Simulation summary

Mn3FeGe2 [Ibam] / DFT-r2SCAN / V/N 15 Å³/atom
Ti$_{2}$NbO$_{6}$ [No. 162] / DFT-r2SCAN / V/N 11 Å³/atom
Co8Si [I4/mmm] / DFT-r2SCAN / V/N 11 Å³/atom
Pt2B [P63/mmc] / DFT-r2SCAN / V/N 13 Å³/atom